Simulation summary

formula & space group & system & functional & remark & ω_max(Γ) [cm⁻¹] \\
\hline
MnP-type PdSi & Pnma & -2% biaxial strain in the (001) plane & HSE06 & without LO-TO splitting & 404 \\
tantalum carbide (Ta₆C₅) & C2/m, no. 12 & - & PBEsol & without LO-TO splitting & 732 \\